Computed values

Within HSE06, MgCuAl (Imma) (at p = 5 GPa) is found to have a density of states within about 0.2 eV of the Fermi level of 0.190 states/eV per atom.

Within rSCAN, Nb₂Tl (I4/mmm) is found to have a density of states within about 0.2 eV of the Fermi level of 0.701 states/eV per atom and a mean Fermi velocity of 3.901 10⁵ m/s.

InP₂O₄Br (P4/mmm) was studied in LDA, where its density of states within about 0.2 eV of the Fermi level equals 0.109 states/eV per atom.

NiPSe (P3m1) was studied in r2SCAN+rVV10, where its density of states within about 0.2 eV of the Fermi level equals 0.364 states/eV per atom and its mean Fermi velocity equals 6.903 10⁵ m/s.

Within HISS, Sc3Sb2S (P-3m1) is found to have a density of states within about 0.2 eV of the Fermi level of 0.257 states/eV per atom.

Ce₂O₂S (P-3m1) was studied in PBEsol, where its density of states within about 0.2 eV of the Fermi level equals 2.086 states/eV per atom, its spin polarisation near the Fermi level equals 84.29 % and its largest spin moment on one atom equals 0.849 μB.

Within r2SCAN, PdAlO₂ (P6₃/mmc) (lattice fixed to that of PdGaO₂) is found to have a density of states within about 0.2 eV of the Fermi level of 0.126 states/eV per atom.

HfWS₂Te₂ (P3m1) was studied in r2SCAN+rVV10, where its density of states within about 0.2 eV of the Fermi level equals 0.307 states/eV per atom.

hexagonal HfB₂ (+3% strain along [11-20], no Poisson relaxation) was studied in rev-vdW-DF2, where its density of states within about 0.2 eV of the Fermi level equals 0.099 states/eV per atom, its energy relative to the unstrained cell equals 15.76 meV/atom and its uniaxial stress, positive in tension equals 16.40 GPa.

Within r2SCAN, LaCoIrGe₂ (I-4m2) is found to have a density of states within about 0.2 eV of the Fermi level of 0.428 states/eV per atom, a shear modulus (Hill average) of 77.38 GPa, a Young's modulus (Hill average) of 193.5 GPa, an elastic constant C11 of 236.3 GPa, an elastic constant C12 of 90.49 GPa and an elastic constant C13 of 89.31 GPa.

Ta₅Mo₃ (Pmm2) was studied in optB86b-vdW, where its density of states within about 0.2 eV of the Fermi level equals 0.823 states/eV per atom.

Within WC, Ir₃Si₂ (P-3m1) is found to have a density of states within about 0.2 eV of the Fermi level of 0.206 states/eV per atom.

Within r2SCAN+D3(BJ), Hf2TiSe4Te2 (P3m1) is found to have a density of states within about 0.2 eV of the Fermi level of 0.219 states/eV per atom.

La2Ru2GeSi (P4mm) (at 4 GPa) was studied in LDA (VWN), where its density of states within about 0.2 eV of the Fermi level equals 0.753 states/eV per atom.

ZrMoS2Te2 (P3m1) was studied in rVV10, where its density of states within about 0.2 eV of the Fermi level equals 0.444 states/eV per atom.

Within HSE06, PdAg₃ (P6₃/mmc) is found to have a density of states within about 0.2 eV of the Fermi level of 0.245 states/eV per atom.